First-principles data

niobium arsenide (NbAs) [I4_1md], (110) surface, film 6.1 angstroms in thickness by optB88-vdW (remark: doubtful: it includes the strain energy of another functional's geometry) -> surface energy γ 1.9 J/m²